1. amorphous oxide with a metal composition of In:Ga:Zn = 5:1:3, O atom (bonded to 4 In; 2.60 Å from the defect) at interstitial H (charge -1; as H on metal; nearest metals Zn at 1.7 Å, In at 1.9 Å, Zn at 2.6 Å, In at 3.2 Å and In at 3.3 Å): LAK on r²SCAN geometries (remark: such values missed their lab check; a learned potential made the glass; usually not the lowest form at this charge; includes a lasting rearrangement of the glass) ¹⁷O NMR quadrupolar coupling parameter C_Q 2.36 MHz
2. amorphous Ga-Zn oxide (Ga:Zn = 5:1), O atom (bonded to 3 Ga at 1.83 to 1.94 Å), defect-free, quenched sample 4: LAK on r²SCAN geometries (remark: such values missed their lab check; a learned potential made the glass; the sign means little, as η is near 1) ¹⁷O NMR quadrupolar coupling parameter C_Q -4.52 MHz
3. amorphous oxide with a metal composition of In:Ga:Zn = 1:3:2, O atom (bonded to 1 Ga and 2 Zn; 2.84 Å from the defect) at interstitial H (charge -1; as H on metal; nearest metals Zn at 1.8 Å, In at 2.0 Å, Zn at 2.0 Å, Ga at 3.1 Å and Zn at 3.6 Å): r²SCAN (remark: such values missed their lab check; a learned potential made the glass; usually not the lowest form at this charge; includes a lasting rearrangement of the glass) ¹⁷O NMR quadrupolar coupling parameter C_Q 4.73 MHz, EFG tensor asymmetry 0.37
4. indium zinc oxide (amorphous, 1 In per 1 Zn), O atom (bonded to 3 In and 1 Zn; 2.98 Å from the defect) at interstitial H (charge -1; as H on metal; nearest metals Zn at 1.6 Å, In at 2.0 Å, In at 2.7 Å, Zn at 2.7 Å and Zn at 2.8 Å): LAK on r²SCAN geometries (remark: such values missed their lab check; a learned potential made the glass; usually not the lowest form at this charge; includes a lasting rearrangement of the glass) ¹⁷O NMR quadrupolar coupling parameter C_Q -2.13 MHz
5. amorphous oxide with a metal composition of In:Ga:Zn = 1:3:6, O atom (bonded to 1 In, 1 Ga and 1 Zn; 3.07 Å from the defect) at an O vacancy holding one H (charge -1; as H on metal; the missing O was bonded to 1 In, 1 Ga and 2 Zn; nearest metals Zn at 1.5 Å, Ga at 1.7 Å, Zn at 2.0 Å, In at 2.6 Å and Ga at 3.5 Å): LAK on r²SCAN geometries (remark: such values missed their lab check; a learned potential made the glass; metals trap two of the electrons, and in HSE06 such forms are almost never as stable as charge +1; the sign means little, as η is near 1) ¹⁷O NMR quadrupolar coupling parameter C_Q 3.98 MHz
6. amorphous oxide with a metal composition of In:Ga:Zn = 1:2:1, O atom (bonded to 1 In and 2 Ga at 1.84 to 2.18 Å), quenched sample no. 5, free of defects: r²SCAN with semicore states (remark: such values missed their lab check; a learned potential made the glass) ¹⁷O NMR quadrupolar coupling parameter C_Q 5.73 MHz
7. gallium zinc oxide (amorphous, 1 Ga per 1 Zn), O atom (neighbours Ga at 1.82 Å (which has 4 O), Zn at 2.01 Å (3 O), Zn at 2.07 Å (4 O), Ga at 2.10 Å (5 O); 2.61 Å from the defect) at an O vacancy with one H 2.2 Å away (charge -1; as H on metal; the missing O was bonded to 1 Ga and 3 Zn; the metals nearest to the vacant site are Zn at 1.5 Å, Zn at 1.9 Å, Zn at 2.1 Å, Ga at 2.3 Å and Ga at 3.4 Å): LAK on r²SCAN geometries (remark: such values missed their lab check; a learned potential made the glass; the structure isn't a minimum in HSE06; metals trap two of the electrons) ¹⁷O NMR quadrupolar coupling parameter C_Q -3.65 MHz, EFG tensor asymmetry 0.05
8. amorphous oxide with a metal composition of In:Ga:Zn = 2:1:1, O atom (bonded to 1 In, 1 Ga and 1 Zn at 1.83 to 2.10 Å), quenched sample no. 8, free of defects: r²SCAN with semicore states (remark: such values missed their lab check; a learned potential made the glass) ¹⁷O NMR quadrupolar coupling parameter C_Q 5.41 MHz
9. non-crystalline Ga₂O₃, O atom (bonded to 3 Ga; 2.81 Å from the defect) at an O vacancy (charge +2; the missing O was bonded to 3 Ga; nearest metals Ga at 2.4 Å, Ga at 2.7 Å, Ga at 2.8 Å, Ga at 3.0 Å and Ga at 3.0 Å): LAK on r²SCAN geometries (remark: such values missed their lab check; a learned potential made the glass) ¹⁷O NMR quadrupolar coupling parameter C_Q 4.86 MHz
10. indium zinc oxide (amorphous, 2 In per 1 Zn), O atom (bonded to 3 In and 1 Zn; 3.88 Å from the defect) at interstitial H (charge -1; as H on metal; nearest metals Zn at 1.6 Å, Zn at 1.7 Å, In at 2.9 Å, In at 3.3 Å and Zn at 3.6 Å): HSE06 on r²SCAN geometries (remark: such values missed their lab check; a learned potential made the glass; usually not the lowest form at this charge; includes a lasting rearrangement of the glass) ¹⁷O NMR quadrupolar coupling parameter C_Q 1.99 MHz
11. amorphous oxide with a metal composition of In:Ga:Zn = 3:2:1, O atom (bonded to 3 In and 1 Ga; 2.81 Å from the defect) at an O vacancy (charge +2; the missing O was bonded to 2 In and 1 Ga; nearest metals Ga at 2.1 Å, In at 2.4 Å, In at 2.4 Å, In at 3.5 Å and Ga at 3.7 Å): HSE06 on r²SCAN geometries (remark: such values missed their lab check; a learned potential made the glass; the sign means little, as η is near 1) ¹⁷O NMR quadrupolar coupling parameter C_Q 2.50 MHz
12. amorphous oxide with a metal composition of In:Ga:Zn = 1:4:1, O atom (bonded to 1 In, 1 Ga and 1 Zn; 3.41 Å from the defect) at an O vacancy (charge 0; the missing O was bonded to 2 Ga and 1 Zn; nearest metals Ga at 1.6 Å, Zn at 1.7 Å, Ga at 2.2 Å, Ga at 2.6 Å and In at 3.3 Å): r²SCAN (remark: such values missed their lab check; a learned potential made the glass) ¹⁷O NMR quadrupolar coupling parameter C_Q -3.94 MHz, EFG tensor asymmetry 0.85
13. indium gallium oxide (amorphous, 1 In per 5 Ga), O atom (bonded to 1 In and 3 Ga at 1.89 to 2.20 Å), quenched sample no. 4, free of defects: LAK on r²SCAN geometries (remark: such values missed their lab check; a learned potential made the glass) ¹⁷O NMR quadrupolar coupling parameter C_Q 3.50 MHz
14. amorphous In2O3, O atom (bonded to 4 In at 2.12 to 2.36 Å), defect-free, quenched sample 6: LAK on r²SCAN geometries (remark: such values missed their lab check; a learned potential made the glass) ¹⁷O NMR quadrupolar coupling parameter C_Q 1.57 MHz
15. amorphous In-Ga oxide (In:Ga = 1:2), O atom (bonded to 1 In and 2 Ga; 3.90 Å from the defect) at interstitial H (charge +1; as a hydroxyl; nearest metals Ga at 2.2 Å, Ga at 2.4 Å, Ga at 2.7 Å, Ga at 2.7 Å and Ga at 2.8 Å): LAK on r²SCAN geometries (remark: such values missed their lab check; a learned potential made the glass; includes a lasting rearrangement of the glass) ¹⁷O NMR quadrupolar coupling parameter C_Q 5.23 MHz
16. amorphous In-Ga-Zn oxide (In:Ga:Zn = 1:1:2), O atom (bonded to 2 Ga and 1 Zn; 3.18 Å from the defect) at an O vacancy (charge +2; the missing O was bonded to 4 Zn; nearest metals Zn at 2.2 Å, Zn at 2.5 Å, Zn at 2.6 Å, Ga at 3.3 Å and Ga at 3.6 Å): HSE06 on r²SCAN geometries (remark: such values missed their lab check; a learned potential made the glass) ¹⁷O NMR quadrupolar coupling parameter C_Q 5.54 MHz